First-principles data

Q: What does PBE+rVV10L give for Ta2O5 [Cmmm] (+1% biaxial strain in the (100) plane, other dimensions held)?
A: The hole effective mass (harmonic mean over directions) is 2.212 mₑ.

Task: estimate the r²SCAN result for MgAl2SnO6 [R32] (P = 12 GPa).
Answer: hole effective mass (harmonic mean over directions) 0.767 mₑ

Task: estimate the GGA-PBE result for GeSn5O6 [Cm] (in the CdSn5O6 lattice).
Answer: hole effective mass (harmonic mean over directions) 1.242 mₑ

Q: What does LDA give for In3Ga2AlP6 [Cm]?
A: The hole effective mass (harmonic mean over directions) is 0.195 mₑ.

Task: estimate the GGA-PBE result for CsGeBrI2 [Cm].
Answer: hole effective mass (harmonic mean over directions) 0.239 mₑ, modulus of rigidity (Hill average) 3.88 GPa, isotropic Young's modulus in the Voigt–Reuss–Hill (VRH) scheme 10.00 GPa, Hill-averaged Poisson ratio 0.291 and aggregate compressional wave velocity V_P 1.825 km s⁻¹

Task: estimate the rVV10 result for h-BN [P63/mmc] (+2% biaxial strain in the (0001) plane) (remark: doubtful).
Answer: hole effective mass (harmonic mean over directions) 0.988 mₑ

Q: What does GGA-PBE give for HfSi4C5 [R3m]?
A: The hole effective mass (harmonic mean over directions) is 0.759 mₑ.

Q: What does r²SCAN give for MgInAlO4 [R3m]?
A: The hole effective mass (harmonic mean over directions) is 2.588 mₑ.

Q: What does GGA-PBEsol give for Pb2Hg2Se3Te [Pm] (remark: doubtful)?
A: The hole effective mass (harmonic mean over directions) is 0.208 mₑ.

Q: What does GGA-PBEsol give for InGa2AlAs4 [P-4m2]?
A: The hole effective mass (harmonic mean over directions) is 0.074 mₑ.

Task: estimate the WC result for YAlO3 [R32] (uniaxial [1-100] strain of +2.4%, laterally clamped) (remark: doubtful).
Answer: hole effective mass (harmonic mean over directions) 1.704 mₑ

Task: estimate the r²SCAN result for Y2TaNbO8 [P2] (P = 12 GPa).
Answer: hole effective mass (harmonic mean over directions) 1.836 mₑ

Q: What does GGA-PBEsol give for ordered Ge0.25Si0.75 [Pmn2_1] ((001) in-plane biaxial strain of +0.75%)?
A: The hole effective mass (harmonic mean over directions) is 0.181 mₑ, the E_strain is 1.110 meV per atom and the average in-plane stress (tensile positive) is 1.172 GPa.

Task: estimate the GFN1-xTB (tight binding) result for WMoS2Se2 [P3m1] (P = 1 GPa).
Answer: hole effective mass (harmonic mean over directions) 0.625 mₑ

Task: estimate the LDA result for CdSc2S4 [I-4].
Answer: hole effective mass (harmonic mean over directions) 2.168 mₑ

Task: estimate the PBE+D3 result for Mg4CBr4 [I4/mmm] (P = 1.5 GPa) (remark: doubtful).
Answer: hole effective mass (harmonic mean over directions) 0.425 mₑ

Task: estimate the GGA-PBEsol result for Na2Zn2CSe [P4mm] (uniaxial [110] strain of +3%, laterally clamped) (remark: doubtful).
Answer: hole effective mass (harmonic mean over directions) 0.766 mₑ

Q: What does rev-vdW-DF2 give for SiSbAsO7 [P6_3] (P = 20 GPa)?
A: The hole effective mass (harmonic mean over directions) is 1.427 mₑ.

Q: What does LDA give for InGa5P3As3 [Cm] (-0.75% biaxial strain in the (001) plane)?
A: The hole effective mass (harmonic mean over directions) is 0.146 mₑ.

Q: What does LDA give for Sn2SbTaO6 [Pmm2] (remark: doubtful)?
A: The hole effective mass (harmonic mean over directions) is 0.757 mₑ.

Task: estimate the mBJ result for Sc2YN3 [P-3m1].
Answer: hole effective mass (harmonic mean over directions) 0.400 mₑ

Task: estimate the GGA-PBEsol result for ordered Mg0.5Cd0.5Te [P3m1] ((0001) in-plane biaxial strain of -0.75%).
Answer: hole effective mass (harmonic mean over directions) 0.284 mₑ, E_strain 0.884 meV per atom and average in-plane stress (tensile positive) -0.507 GPa

Q: What does GGA-PBE give for CdZnGa4O8 [F-43m] (remark: doubtful)?
A: The hole effective mass (harmonic mean over directions) is 1.950 mₑ.

Q: What does revPBE give for ScAlO3 [R32] (remark: doubtful)?
A: The hole effective mass (harmonic mean over directions) is 1.761 mₑ.